{"formula": "trigonal InAlN2", "sg": "#156", "case": "+1.5% uniaxial strain along [0001]", "xc": "GGA-PBEsol", "lattice constant a [Å]": 3.302, "lattice constant c [Å]": 11.01, "density [g/cm³]": 5.425, "mean distance to the nearest neighbour [Å]": 1.980, "shortest distance from Al to its first shell of neighbours [Å]": 1.881, "longest distance from Al to its first shell of neighbours [Å]": 1.989}
{"formula": "rhombohedral LaNi3", "sg": "#166", "case": "-1% uniaxial strain along [1-100]", "xc": "GGA-PBEsol", "lattice constant a [Å]": 4.935, "lattice constant c [Å]": 24.70, "density [g/cm³]": 8.969, "mean distance to the nearest neighbour [Å]": 2.549, "shortest distance from Ni to its first shell of neighbours [Å]": 2.431, "longest distance from Ni to its first shell of neighbours [Å]": 2.560, "experiment": "unstrained LaNi3 (R-3m): a = 5.084, c = 25.106 Å"}
{"formula": "monoclinic W3MoS2Te6", "sg": "#6", "case": "-2.4% uniaxial strain along [100]", "xc": "r2SCAN+D3(BJ)", "lattice constant a [Å]": 6.106, "lattice constant b [Å]": 3.416, "lattice constant c [Å]": 13.87, "density [g/cm³]": 8.477, "mean distance to the nearest neighbour [Å]": 2.581, "shortest distance from W to its first shell of neighbours [Å]": 2.396}
{"formula": "rhombohedral Sc3InAlN5", "sg": "#160", "xc": "GGA-PBE", "lattice constant a [Å]": 3.178, "lattice constant c [Å]": 38.51, "density [g/cm³]": 5.127, "mean distance to the nearest neighbour [Å]": 2.220}